First-principles data

PET-OMAD-S (machine-learned potential) predicts that Ta2NbGe6 (0 0 1) (space group C222) (13.6 Å film) has a specific surface energy of 1.75 J m-2.